DFT results

Ca on Y's site next to a vacancy of O in cubic Y2O3 (space group Ia-3) (charge 0, spin 1/2, on the Y site with 6 O at a mean 2.28 Å, about C1 symmetry, nucleus: Ca with 5 O at 2.27 to 2.36 Å, part of the defect, 4.22 Å from the atom with the most spin) was studied in HSE06 hybrid DFT, where its quadrupole coupling eQVzz/h of ⁴³Ca equals -4.71 MHz, its field-gradient asymmetry η equals 0.40, its net spin on the atom (in its Voronoi cell) equals 0.140 electrons, its net s spin on the atom (in its PAW sphere) equals 0.009 electrons, its net p spin on the atom (in its PAW sphere) equals 0.004 electrons and its net d spin on the atom (in its PAW sphere) equals 0.013 electrons.

Ca on Sn's site in rutile SnO2 (space group P42/mnm) (charge -1, spin 1/2, about Cs symmetry, nucleus: Ca with 6 O at 2.19 to 2.37 Å, part of the defect, 2.37 Å from the atom with the most spin) was studied in r2SCAN on HSE06 geometries, where its quadrupole coupling eQVzz/h of ⁴³Ca equals -3.50 MHz and its net spin on the atom (in its Voronoi cell) equals -0.005 electrons.